DFT results

compound, case, theory, remark, result
"bare cubic TaN(100), distorted", "F atom (bonded to Mo; 2.1 Å above the adsorbate-free surface's top heavy atom) of intact adsorbed MoF6, coverage 0.65 per nm²", PBEsol ΔSCF on r2SCAN+rVV10 geometries, "its lab check passed, but had no case like this; the thin slab distorts; the surface is metastable, as it has a lower form; the slab is probably too thin, so it may be 0.4 eV off; at best metastable, as a reacted form is lower", "F 1s BE (vs. E_F, one-point calibration to experiment) 683.51 eV"
"InGaZnO4 (amorphous, low density, 5.24 g/cm³)", "In atom (bonded to 5 O at 2.02 to 2.37 Å), pristine, quenched model 5", LAK on r2SCAN geometries, "such values missed their lab check, which had only other elements; a learned potential made the glass", C_Q (e²qQ/h) of ¹¹⁵In -271 MHz
*NiCl2 + *SiH3 → *NiCl + *SiH3Cl on Si-terminated NiSi2(111), -, optB88-vdW//rev-vdW-DF2, this method puts whole depositions too far uphill, energy of reaction with all species adsorbed separately 0.07 eV
clean (100)-oriented TiN surface, "reaction EtSH → SEt* + H* (by S-H scission, with the H going to the surface's N; EtSH = ethanethiol), 1.16 nm² periodic slab model", RPBE//r2SCAN+rVV10, not checked against measurements, ΔE_rxn (separated reactants → adsorbed products) 0.13 eV
CH2NH(ads) → CH2(ads) + NH(ads) on Ru(0001), -, rev-vdW-DF2, not checked against measurements, energy of reaction with all species adsorbed separately -0.86 eV
"Cu2O(100) surface bearing 5.6 bridging OH groups per nm², representing the native oxide of copper", "reaction Ru(tmm)(CO)3 → Ru(tmm)(CO)2* + CO (Ru(tmm)(CO)3 = tricarbonyl(trimethylenemethane)ruthenium) at a full inhibitor layer of bis(dimethylamino)dimethylsilane (bound by SiMe2(NMe2)2 + H* → SiC4H12N* + C2H7N; 1.4 per nm²), less one molecule per cell,, 1.43 nm² surface unit cell, gas-phase pressure of 10 Pa", transition-state theory on optB88-vdW//r2SCAN+rVV10, not checked against measurements; an unconfirmed saddle; with estimated vibrations, k_B T² d ln k/dT for the reaction from the adsorbed state at 250 °C 1.25 eV; base-10 logarithm of the unimolecular rate constant from the adsorbed state in s⁻¹ at 250 °C 0.9; log10 of the backward rate constant (s⁻¹) at 250 °C 8.2; log10 γ (γ = reaction probability per collision) at 250 °C -9.9
bare Pnma-NiSi(010) (shortest cell edge along b), "Co atom (bonded to 4 C, and to 2 Si and 2 Ni of the surface) of intact adsorbed CoCp(CO)2, 0.89 nm⁻² coverage", r2SCAN+rVV10, "the thin slab distorts; the surface is metastable, as it has a lower form; partly dissociated, with a bond stretched by over 18%; a bond of the surface opens", height relative to the topmost heavy atom of the surface before adsorption 1.2 angstrom
gaseous WHF3⁻, "doublet, anion of: trifluorohydridotungsten", ωB97X-D3(BJ), a ground state's spin is unsure, interatomic distance d(W-H) 1.783 angstrom; min. W-F distance (centre to ligand) 1.865 angstrom; longest W–F distance from the central atom to a ligand 1.982 angstrom; minimum F-W-F angle 91 °; largest angle subtended at W by two F atoms 177 °; smallest angle subtended at tungsten by its fluorine and hydrogen neighbours 89 °